Calculated properties

| compound | symmetry | functional | cell volume per atom [A^3/atom] |
|---|---|---|---|
| MgMnPtO6 | No. 163 | r2SCAN | 9.8 |
| MnCo2InC | P4/mmm | r2SCAN | 12.1 |